Computed values

CsBrF2 (No. 58), at 6 GPa by r2SCAN+D4 (remark: without LO-TO splitting) -> highest zone-center phonon 454 cm⁻¹
Na2MgSnBr6 (R3) by MACE-MPA-0 (machine-learned potential) (remark: without LO-TO splitting) -> highest zone-center phonon 186 cm⁻¹